r2SCAN+rVV10 predicts that I4/mmm Rb2HgO2(101) on Pmc21 AlInN2(100) [wurtzite (11-20)] has a work of separation of 0.860 J/m^2, a closest atomic contact across the interface of 2.18 Å and an interface dipole Δ of -3.82 eV.